DFT results

According to DFT-r2SCAN, interstitial H paired with Cu substituting for Mo in molybdenum in #229 (3.60 Å pair in a 108-site cell, 1 host atom common to both first shells, H–Mo coordination number 4) has a minimum H-Mo distance of 1.83 Å.